Within rev-vdW-DF2, adsorption of CO on Ta-terminated θ-TaN(0001) (bare) (undissociated, 1.12 molecules/nm²) (remark: the surface is metastable, as it has a lower form) is found to have a minimum C-Ta distance between adsorbate C and surface Ta of 2.01 angstrom.

the gas-phase reaction Si(CH3)3(N(CH3)2) + cyclo[OSiH2OSiH2OSiH2OSiH2] → Si(CH3)3(OSiH2OSiH2OSiH2OSiH2N(CH3)2) (second reactant: a molecular model of a siloxane ring of four Si; surface modeled: silica) was studied in ωB97X-D3(BJ), where its entropy change from separated reactants to the transition state on the singlet potential energy surface at 298 K and 1 bar equals -239.0 J/(mol K) and its ΔZPVE from the separated reactants to the singlet TS equals 13.1 kJ/mol.

an antipolar Pbca ZrO2 (001) slab in vacuum (4 cation layers) (indices defined for lattice constants 10.1, 5.3, 5.1 Å, nothing adsorbed) was studied in r2SCAN+rVV10 (remark: not checked against measurements; it may have no barrier to the lower form; only metastable), where its mean effective coordination number CN_eff for cation plane 1 from the top surface and its counterpart from the bottom surface equals 4.9 and its mean effective coordination number CN_eff for cation plane 2 from the top surface and its counterpart from the bottom surface equals 6.7.

Within transition-state theory on r2SCAN+rVV10, the reaction C11H19O2* + H2O → Hthd + OH* at a full inhibitor layer of 2,2,6,6-tetramethyl-3,5-heptanedione (enol) (bound by Hthd → C11H19O2* + ½ H2; 1.3 per nm²) on clean Cu(111) (1.48 nm² slab cell, gas phase at 10 Pa) (remark: this method missed its lab check on layers' densities and losses) is found to have an E_a for desorption of the gaseous product (Arrhenius, 250 °C) of 0.93 eV, a log10 of the pre-exponential factor for product desorption in s⁻¹ at 250 °C of 18.0, a log10 of the desorption rate constant of the gaseous product in s⁻¹ at 250 °C of 9.1 and a log10 of the reactive uptake coefficient at 250 °C of -5.5.

Within r2SCAN on r2SCAN+rVV10 geometries, reacted Al2Cl6 (split into 2 × AlCl3 (on O)) on SiO2(101) (α-cristobalite, single SiOH: 4.9 nm⁻²) (surface coverage 0.61 nm⁻²) (remark: other products may be lower) is found to have a change in the vacuum energy level from the adsorbate-free to the adsorbate-covered surface of 0.86 eV.

Within r2SCAN+rVV10, the tetragonal (P42/nmc) phase of Hf0.5Zr0.5O2 doped with Al on 12.5% of cation sites, with 3.12% of the O sites vacant for charge compensation (+2% biaxial strain relative to the polar phase's (001) plane, lowest-energy orientation for this phase, one Hf14Zr14Al4O62 SQS cell) (remark: the tetragonal cell is distorted, and is tetragonal only on average) is found to have a Bader charge of Al (average) of 2.58 e, a Bader charge of Hf (average) of 2.73 e, a Bader charge of Zr (average) of 2.69 e and a Bader charge of O (average) of -1.39 e.

(benzene)(1,3-cyclohexadiene)ruthenium adsorbed on AlN(0001), with NH2 on three in four of the top Al atoms and NH3 on the rest (1.00 nm² cell, gas at 10 Pa) was studied in transition-state theory on optB88-vdW//r2SCAN+rVV10 (remark: not checked against measurements; the polar slab has an unscreened field), where its log10 of the equilibrium fractional coverage by the intact molecule at 250 °C, ignoring reactions equals -7.0.

Within HSE06 on r2SCAN geometries, an In atom (bonded to 5 O at 2.05 to 2.27 Å) in amorphous 2:1:2 indium-gallium-zinc oxide (quenched structure 4, no defects) (remark: such values missed their lab check, which had only other elements; a learned potential made the glass) is found to have an indium-115 quadrupolar coupling C_Q of 267 MHz.